crystal	symmetry	theory	remark	result
InSnSb	P63mc	PET-MAD-S 1.6 (machine-learned potential)	-	mean atomic volume 30 Å3/atom
ordered WOI3.5Br0.5	P1	r2SCAN	doubtful: it includes the strain energy of another functional's geometry	E_mix (ref. WOBr4 and WOI4, both I4) 0.692 meV per atom
NaLiCl2	Amm2	HISS	-	calculated bandgap energy 7.1 eV
Ta4Mo intermetallic	R-3m	WC	-	electronic DOS in a window of about ±0.2 eV centered on the Fermi energy 1.095 states/eV per atom